DFT results

At the PET-OMAD-S (machine-learned potential) level, Pb₂Si₃ (R-3m) shows an isotropic shear modulus μ (Hill approximation) of 24.04 GPa, a Young's modulus (Voigt–Reuss–Hill average) of 62.36 GPa, an elastic constant C11 of 89.51 GPa, an elastic constant C12 of 35.05 GPa, an elastic constant C13 of 28.37 GPa and an elastic constant C33 of 98.78 GPa.
At the PET-OMat-S (machine-learned potential) level, Nb₂FePtSn₂ (I-42d) shows an isotropic shear modulus μ (Hill approximation) of 64.60 GPa, a Young's modulus (Voigt–Reuss–Hill average) of 171.7 GPa, an elastic constant C11 of 261.2 GPa, an elastic constant C12 of 128.4 GPa, an elastic constant C13 of 116.1 GPa and an elastic constant C33 of 263.8 GPa.
According to DFT-PBEsol, Ca₄AsSe₂Cl (I4/mmm) has an isotropic shear modulus μ (Hill approximation) of 30.94 GPa, a Young's modulus (Voigt–Reuss–Hill average) of 75.84 GPa, an elastic constant C11 of 114.2 GPa, an elastic constant C12 of 17.77 GPa, an elastic constant C13 of 17.82 GPa and an elastic constant C33 of 83.35 GPa.
According to MACE-MPA-0 (machine-learned potential), MgScTi (P4/nmm) has an isotropic shear modulus μ (Hill approximation) of 24.61 GPa, a Young's modulus (Voigt–Reuss–Hill average) of 63.28 GPa, an elastic constant C11 of 96.05 GPa, an elastic constant C12 of 1.70 GPa, an elastic constant C13 of 46.76 GPa and an elastic constant C33 of 64.11 GPa.
At the DFT-PBEsol level, Mg3Hg2ZnTe6 (P3m1) shows an isotropic shear modulus μ (Hill approximation) of 13.44 GPa, a Young's modulus (Voigt–Reuss–Hill average) of 36.23 GPa, an elastic constant C11 of 61.37 GPa, an elastic constant C12 of 30.56 GPa and an elastic constant C13 of 26.96 GPa.
At the PET-OMAD-S (machine-learned potential) level, ZrMoSiGe (Pmm2) (remark: doubtful: it relaxed to a cell whose proportions differ from the given one's by over 8%) shows an isotropic shear modulus μ (Hill approximation) of 53.34 GPa, a Young's modulus (Voigt–Reuss–Hill average) of 141.6 GPa, a polycrystalline Poisson's ratio ν (Hill average) of 0.327, a longitudinal sound velocity v_l (polycrystalline) of 5.428 km s⁻¹, a transverse elastic wave velocity in the polycrystal of 2.752 km s⁻¹ and an elastic-constant Debye temperature T_D of 357.4 K.
According to PET-OMat-S+D3(BJ) (machine-learned potential), SrNb₂O₆ (P-31m) has an isotropic shear modulus μ (Hill approximation) of 41.00 GPa, a Young's modulus (Voigt–Reuss–Hill average) of 107.7 GPa, an elastic constant C11 of 220.0 GPa, an elastic constant C12 of 119.0 GPa, an elastic constant C13 of 54.09 GPa and an elastic constant C33 of 92.12 GPa.
At the MACE-MPA-0 (machine-learned potential) level, CsRbK2ZnAs2 (R3m) shows an isotropic shear modulus μ (Hill approximation) of 5.90 GPa, a Young's modulus (Voigt–Reuss–Hill average) of 15.30 GPa, an elastic constant C11 of 23.42 GPa, an elastic constant C12 of 6.74 GPa, an elastic constant C13 of 7.42 GPa and an elastic constant C33 of 22.31 GPa.
According to PET-MAD-S 1.6 (machine-learned potential), ZnIn₆SiN₈ (P-42m) has an isotropic shear modulus μ (Hill approximation) of 62.96 GPa, a Young's modulus (Voigt–Reuss–Hill average) of 165.6 GPa, an elastic constant C11 of 198.5 GPa, an elastic constant C12 of 125.6 GPa, an elastic constant C13 of 125.0 GPa and an elastic constant C33 of 196.3 GPa.
At the GFN1-xTB (tight binding) level, Ga₄AsP₂Sb (I-4) shows an isotropic shear modulus μ (Hill approximation) of 31.01 GPa, a Young's modulus (Voigt–Reuss–Hill average) of 79.93 GPa, a highest zone-center phonon frequency of the computed cell of 310.9 1/cm, a mixing enthalpy with respect to I-42m Ga₄P₃Sb and I-42m Ga₄As₃Sb of -9.499 meV per atom, a polycrystalline Poisson's ratio ν (Hill average) of 0.289 and a hardness (Vickers, empirical estimate) of 4.683 GPa.
At the PET-OMAD-S (machine-learned potential) level, CuAu-ordered CuInS₂ (P-4m2) shows an isotropic shear modulus μ (Hill approximation) of 23.48 GPa, a Young's modulus (Voigt–Reuss–Hill average) of 63.62 GPa, a relative energy E_rel (reference: I-42d structure) of 0.95 meV per atom, a polycrystalline Poisson's ratio ν (Hill average) of 0.355, a longitudinal sound velocity v_l (polycrystalline) of 4.638 km s⁻¹ and a transverse elastic wave velocity in the polycrystal of 2.201 km s⁻¹.
According to DFT-PBEsol, In2Ga2Al3As7 (R3m) has an isotropic shear modulus μ (Hill approximation) of 35.64 GPa, a Young's modulus (Voigt–Reuss–Hill average) of 90.52 GPa, an elastic constant C11 of 118.4 GPa, an elastic constant C12 of 41.04 GPa and an elastic constant C13 of 35.06 GPa.
At the PET-OMAD-S (machine-learned potential) level, ordered Cd₀.₂Hg₀.₈Se (I-4) shows an isotropic shear modulus μ (Hill approximation) of 13.97 GPa, a Young's modulus (Voigt–Reuss–Hill average) of 38.33 GPa, an elastic constant C11 of 64.84 GPa, an elastic constant C12 of 39.97 GPa, an elastic constant C13 of 45.10 GPa and an elastic constant C33 of 59.51 GPa.
According to PET-OMat-S (machine-learned potential), Ir₄P₄TeS₃ (R3) has an isotropic shear modulus μ (Hill approximation) of 115.7 GPa, a Young's modulus (Voigt–Reuss–Hill average) of 284.4 GPa, a highest zone-center phonon frequency of the computed cell of 442.1 1/cm, a mixing enthalpy with respect to P213 IrPTe and P213 IrPS of 69.61 meV per atom, a polycrystalline Poisson's ratio ν (Hill average) of 0.229 and a longitudinal sound velocity v_l (polycrystalline) of 5.895 km s⁻¹.
According to PET-OMat-S+D3(BJ) (machine-learned potential), ordered Cd₀.₂₅Zn₀.₇₅O (P-4m2) has an isotropic shear modulus μ (Hill approximation) of 29.77 GPa, a Young's modulus (Voigt–Reuss–Hill average) of 82.69 GPa, an elastic constant C11 of 181.4 GPa, an elastic constant C12 of 73.67 GPa, an elastic constant C13 of 115.0 GPa and an elastic constant C33 of 147.1 GPa.
At the PET-OMAD-S (machine-learned potential) level, MgYAu₂Zn₂ (P-3m1) shows an isotropic shear modulus μ (Hill approximation) of 34.67 GPa, a Young's modulus (Voigt–Reuss–Hill average) of 91.91 GPa, an elastic constant C11 of 165.0 GPa, an elastic constant C12 of 91.33 GPa, an elastic constant C13 of 53.57 GPa and an elastic constant C33 of 102.9 GPa.
According to PET-OMat-S (machine-learned potential), TaRu2RhAl2 (P4mm) has an isotropic shear modulus μ (Hill approximation) of 95.38 GPa, a Young's modulus (Voigt–Reuss–Hill average) of 247.3 GPa, an elastic constant C11 of 306.0 GPa, an elastic constant C12 of 153.6 GPa, an elastic constant C13 of 137.6 GPa and an elastic constant C33 of 353.1 GPa.
At the SevenNet-l3i5 (machine-learned potential) level, WRu₃Si₄ (R3) shows an isotropic shear modulus μ (Hill approximation) of 61.63 GPa, a Young's modulus (Voigt–Reuss–Hill average) of 165.2 GPa, an elastic constant C11 of 283.5 GPa, an elastic constant C12 of 154.2 GPa, an elastic constant C13 of 99.21 GPa and an elastic constant C33 of 280.6 GPa.
At the PET-OMat-S (machine-learned potential) level, SnPbS4 (P21/c) shows an isotropic shear modulus μ (Hill approximation) of 8.91 GPa, a Young's modulus (Voigt–Reuss–Hill average) of 24.83 GPa, a highest zone-center phonon frequency of the computed cell of 460.5 1/cm, a polycrystalline Poisson's ratio ν (Hill average) of 0.394, a longitudinal sound velocity v_l (polycrystalline) of 3.332 km s⁻¹ and a transverse elastic wave velocity in the polycrystal of 1.395 km s⁻¹.
According to DFT-PBEsol, Sr₂RuH₆ (Fm-3m) has an isotropic shear modulus μ (Hill approximation) of 33.43 GPa, a Young's modulus (Voigt–Reuss–Hill average) of 82.75 GPa, an elastic constant C11 of 107.3 GPa, an elastic constant C12 of 25.21 GPa and an elastic constant C44 of 29.12 GPa.
At the SevenNet-l3i5 (machine-learned potential) level, Mg₄RhAu (P4/mmm) (remark: doubtful: it relaxed to a cell whose proportions differ from the given one's by over 8%) shows an isotropic shear modulus μ (Hill approximation) of 18.01 GPa, a Young's modulus (Voigt–Reuss–Hill average) of 49.92 GPa, an elastic constant C11 of 84.79 GPa, an elastic constant C12 of 79.22 GPa, an elastic constant C13 of 65.78 GPa and an elastic constant C33 of 74.96 GPa.
According to PET-OMAD-S (machine-learned potential), WPtCu (P-6m2) has an isotropic shear modulus μ (Hill approximation) of 98.13 GPa, a Young's modulus (Voigt–Reuss–Hill average) of 261.6 GPa, an elastic constant C11 of 429.2 GPa, an elastic constant C12 of 230.4 GPa, an elastic constant C13 of 110.8 GPa and an elastic constant C33 of 587.1 GPa.
At the SevenNet-0 (machine-learned potential) level, BaZn₂GeSi (I4mm) shows an isotropic shear modulus μ (Hill approximation) of 13.83 GPa, a Young's modulus (Voigt–Reuss–Hill average) of 38.09 GPa, an elastic constant C11 of 72.18 GPa, an elastic constant C12 of 35.96 GPa, an elastic constant C13 of 44.98 GPa and an elastic constant C33 of 70.57 GPa.
At the PET-OMat-S (machine-learned potential) level, WCo₃Si₄ (R3) shows an isotropic shear modulus μ (Hill approximation) of 82.81 GPa, a Young's modulus (Voigt–Reuss–Hill average) of 216.7 GPa, an elastic constant C11 of 292.3 GPa, an elastic constant C12 of 120.8 GPa, an elastic constant C13 of 141.5 GPa and an elastic constant C33 of 302.4 GPa.